Calculated properties

At the LAK + Landauer transport level, the Σ13 (510)[001] symmetric tilt grain boundary in θ-CuAl2 (remark: the same calculation in r2SCAN missed its lab check on pure metals' clean boundaries; may include another fault beside the boundary; a lower structure may exist) shows a RA of 0.771 fΩ m², a mean electron reflection probability of 41.4 % and a Landauer–Büttiker conductance per unit area of 0.5375 ×10¹⁵ S/m².
According to LAK + Landauer transport, the bcc Mo(110) / 3 atomic planes of Ta-terminated rock-salt TaN(111) / hcp Ru(0001) junction (bottom/middle/top, surface cell ratio 10:9:12, ε_max = 2.5%, in-plane rotation of close-packed rows between adjacent crystals 0° (lower interface), 29° (upper interface)) (remark: the same calculation in r2SCAN missed its lab check on sharp joins of pure metals; an idealized interface) has a RA of 1.75 fΩ m², a mean probability of electron backscattering into the lower Mo for incidence from that side of 62.5 %, an electron reflection coefficient R (mean), top Ru side incidence of 77.0 % and a Landauer–Büttiker conductance per unit area of 0.3988 ×10¹⁵ S/m².
According to r²SCAN + Landauer transport, the Σ3 (110)/(114)[1-10] asymmetric tilt grain boundary in rock-salt TiC (remark: this method missed its lab check on pure metals' clean boundaries; may depend on the cell's size) has a RA of 16.6 fΩ m², a R̄ (incident from (110) grain) of 84.2 %, a R̄ (incident from (114) grain) of 84.0 % and a Landauer–Büttiker conductance per unit area of 0.05060 ×10¹⁵ S/m².
According to r²SCAN + Landauer transport, the fcc Cu(111)/MnP-type PtSi(010) interface (bottom-up sequence, lattice matching 24:4 (surface cells), largest strain 1.2%, in-plane rotation of close-packed rows 8° per successive crystal) (remark: this method missed its lab check on sharp joins of pure metals; an idealized interface) has a RA of 1.20 fΩ m², a mean probability of electron backscattering into the lower Cu for incidence from that side of 68.4 %, a R̄ for electrons incident from the upper PtSi of 16.6 % and a Landauer–Büttiker conductance per unit area of 0.3529 ×10¹⁵ S/m².
According to PBEsol + Landauer transport, the Σ5 (430)/(100)[001] asymmetric tilt grain boundary in bcc W (remark: the same calculation in r2SCAN missed its lab check) has a RA of 1.31 fΩ m², a R̄ (incident from (430) grain) of 53.5 %, a R̄ (incident from (100) grain) of 56.6 % and a Landauer–Büttiker conductance per unit area of 0.4191 ×10¹⁵ S/m².
At the r²SCAN + Landauer transport level, the asymmetric 35.4° grain boundary (1 -4 1)/(-11 -4 5) (Σ27) in CsCl-type OsAl (remark: this method missed its lab check on pure metals' clean boundaries) shows a RA of 1.84 fΩ m², a R̄ (incident from (1 -4 1) grain) of 70.6 %, a R̄ (incident from (-11 -4 5) grain) of 71.4 % and a Landauer–Büttiker conductance per unit area of 0.3851 ×10¹⁵ S/m².
According to r²SCAN + Landauer transport, the fcc Al(111) / C11b MoSi2(110) junction (listed from the bottom up, matched at 7:3 surface cells, strained by up to 2.5%, each crystal's close-packed rows turned from the last one's by 19°) (remark: this method missed its lab check on sharp joins of pure metals; an idealized interface; sensitive to the cell, as the crystal has few channels) has a RA of 9.02 fΩ m², a mean probability of electron backscattering into the lower Al for incidence from that side of 94.5 %, a R̄ for electrons incident from the upper MoSi2 of 36.3 % and a Landauer–Büttiker conductance per unit area of 0.07248 ×10¹⁵ S/m².
According to PBEsol + Landauer transport, the hcp Ru(0001) / Ir2Si-terminated MnP-type IrSi(101) junction (from bottom to top, 12:3 cell coincidence, strain no more than 2.1%, close-packed rows aligned) (remark: the same calculation in r2SCAN missed its lab check on sharp joins of pure metals; an idealized interface; may not be converged) has a RA of 5.14 fΩ m², a mean probability of electron backscattering into the lower Ru for incidence from that side of 92.1 %, a R̄ for electrons incident from the upper IrSi of 41.6 % and a Landauer–Büttiker conductance per unit area of 0.1299 ×10¹⁵ S/m².
At the PBEsol with spin–orbit coupling + Landauer transport level, the bcc W(110) / C2/m CuAl(010) junction (bottom-up sequence, lattice matching 19:2 (surface cells), largest strain 0.4%, in-plane rotation of close-packed rows 2° per successive crystal) (remark: the same calculation in r2SCAN missed its lab check on sharp joins of pure metals; an idealized interface) shows a RA of 2.96 fΩ m², a mean probability of electron backscattering into the lower W for incidence from that side of 70.0 %, a R̄ for electrons incident from the upper CuAl of 64.4 % and a Landauer–Büttiker conductance per unit area of 0.2270 ×10¹⁵ S/m².
At the PBEsol + Landauer transport level, the bcc Mo(110) / Mo-terminated A15 Mo3Si(001) junction (bottom-up sequence, lattice matching 20:6 (surface cells), largest strain 2%, in-plane rotation of close-packed rows 10° per successive crystal) (remark: the same calculation in r2SCAN missed its lab check on sharp joins of pure metals; an idealized interface; may not be converged) shows a RA of 1.40 fΩ m², a mean probability of electron backscattering into the lower Mo for incidence from that side of 65.6 %, a R̄ for electrons incident from the upper Mo3Si of 48.5 % and a Landauer–Büttiker conductance per unit area of 0.4086 ×10¹⁵ S/m².
According to r²SCAN + Landauer transport, the hcp Ru(0001) / 7 Si atoms per nm² / hcp Ru(0001) junction (listed from the bottom up, close-packed rows parallel) (remark: this method missed its lab check on sharp joins of pure metals; an idealized interface; a lower structure may exist) has a RA of 0.756 fΩ m², a mean electron reflection probability of 56.2 % and a Landauer–Büttiker conductance per unit area of 0.7433 ×10¹⁵ S/m².
At the r²SCAN + Landauer transport level, the (40-41) twin boundary of TaN with the WC structure (remark: this method missed its lab check on pure metals' clean boundaries; a lower structure may exist; sensitive to the cell, as the crystal has few channels; may not be converged) shows a RA of 67.1 fΩ m², a mean electron reflection probability of 69.8 % and a Landauer–Büttiker conductance per unit area of 0.01040 ×10¹⁵ S/m².